Calculated properties

When an O atom (bonded to C and Si) of intact adsorbed (3-aminopropyl)triethoxysilane on adsorbate-free Mo (110) facet (adsorbate coverage of 0.65 per nm²) is calculated with PBEsol ΔSCF on r²SCAN+rVV10 geometries (remark: not checked against measurements; the hole is probably overscreened in this small cell; a charge-transfer final state, so the main line may lie higher), the core-level O 1s binding-energy shift (relative to O bonded to C and Si in gaseous APTES, after adding the adsorbate-free surface's work function) is 0.35 eV. We ran HSE06 ΔSCF on r²SCAN+rVV10 geometries on an O atom (in C8H19HfN2O2; bonded to C and Hf; one of 2 alike) of the adsorbed product of the step O-Hf(NEtMe)3* + AcOH → O-Hf(NEtMe)2(OAc)* + HNEtMe (earlier: Hf(NEtMe)4 binds at O-H and loses NEtMe as HNEtMe) on α-cristobalite SiO₂ (101) with silanol number αOH = 4.9 nm⁻² (single silanols) (adsorbate coverage of 0.61 per nm²) (remark: not checked against measurements; the product may have lower forms) and found that its core-level O 1s binding-energy shift (relative to O bonded to C in gaseous AcOH) is -0.52 eV. When an O atom (neighbours Ga at 1.83 Å (which has 4 O), Ga at 1.89 Å (4 O), In at 2.25 Å (6 O)) in amorphous multicomponent oxide with In, Ga and Zn cations in a mole ratio of 1:3:6 (defect-free, melt-quenched sample 5) is calculated with r²SCAN ΔSCF (remark: not checked against measurements; a learned potential made the glass), the core-level O 1s binding-energy shift (relative to its element's mean in the defect-free film) is 0.36 eV. We ran HSE06 ΔSCF on r²SCAN geometries on an O atom (of a hydroxyl; neighbours Zn at 1.94 Å (which has 5 O), In at 2.13 Å (4 O); H at 0.977 Å; 0.98 Å from the defect) at interstitial H (charge -1; as a hydroxyl; nearest metals Zn at 2.3 Å, Zn at 2.4 Å, Ga at 2.6 Å, In at 2.6 Å and In at 3.0 Å) in amorphous In-Ga-Zn oxide (In:Ga:Zn = 1:3:2) (remark: a learned potential made the glass; metals trap two of the electrons, and in HSE06 such forms are almost never as stable as charge +1; without the cell's charged background, about 0.2 eV higher per unit of positive charge) and found that its core-level O 1s binding-energy shift (relative to its element's mean in the defect-free film) is 0.22 eV. When an O atom (bonded to H and C, and to Al of the surface) of intact adsorbed acetylacetone (enol) on pristine am-Al₂O₃ surface (adsorbate coverage of 0.90 per nm²) is calculated with HSE06 ΔSCF on r²SCAN+rVV10 geometries (remark: not checked against measurements; one small patch, and a learned potential made the glass; at best metastable, as a reacted form is lower), the core-level O 1s binding-energy shift (relative to O bonded to H and C in gaseous Hacac) is 0.65 eV. When an O atom (bonded to 2 Si at 1.62 Å with an angle of 138°; 3.3 Å from the defect's centre; 0.3 Å into the amorphous HfO2 from the SiO2/HfO2 interface nearest the channel's lower face) at interstitial H (charge +1; 1.2 Å into the amorphous HfO2 from the SiO2/HfO2 interface nearest the channel's lower face) in a stack of Si(110)/SiO₂/HfO₂ stack is calculated with HSE06 ΔSCF (remark: atoms' shifts narrowly missed their lab check; one small model of the interface), the core-level O 1s binding-energy shift (relative to the same atom without the defect) is 0.35 eV. We ran PBEsol ΔSCF on r²SCAN+rVV10 geometries on an O atom (in OH; bonded to H, and to 2 La of the surface; accepting an H bond from O) of reacted H2O2 (split into 2 × OH (on La)) on La₂O₃(0001) (hexagonal phase, clean surface) (adsorbate coverage of 0.83 per nm²) (remark: not checked against measurements; other products may be lower; a little less sure, as it converged slowly) and found that its core-level O 1s binding-energy shift (relative to O bonded to H and O in gaseous H2O2) is -5.71 eV. When an O atom (neighbours Zn at 1.91 Å (which has 4 O), Zn at 1.91 Å (4 O), In at 2.11 Å (5 O); 3.05 Å from the defect) at interstitial H (charge -1; as H on metal; nearest metals Zn at 1.6 Å, Zn at 1.7 Å, In at 3.3 Å, Zn at 3.5 Å and In at 3.6 Å) in amorphous In-Zn oxide (In:Zn = 1:1) is calculated with HSE06 ΔSCF on r²SCAN geometries (remark: not checked against measurements; a learned potential made the glass; usually not the lowest form at this charge; without the cell's charged background, about 0.2 eV higher per unit of positive charge), the core-level O 1s binding-energy shift (relative to its element's mean in the defect-free film) is -0.34 eV.